Simulation summary

Task: estimate the WC result for h-BaTiO₃.
Answer: computed minimum direct energy gap 1.778 eV
In experiments on BaTiO3 (tetragonal, P4mm), the smallest direct gap is 3.13 eV (single crystal, 298 K, from k^2 extrapolation, optical absorption edge).

Task: estimate the PBEsol result for MnRhNiSn (F4̄3m) (P = 10 GPa).
Answer: V/N 14 Å3/atom

Task: estimate the PET-OMat-S (machine-learned potential) result for Al₄NPAs₂ (R3m).
Answer: bulk modulus B0 82 GPa

Task: estimate the PBE+U result for Ba₃Cr₂MnO₉ (C2).
Answer: ΔHf -2.6 eV per atom